First-principles data

When Zn3TeSe2O4 (P1) (no spin) is calculated with r2SCAN+rVV10, the formation enthalpy is -1.12 eV atom⁻¹.

We ran DFT (r2SCAN) on HfMn3Rh4 (Im-3m) and found that its calculated bandgap energy is 0.00 eV.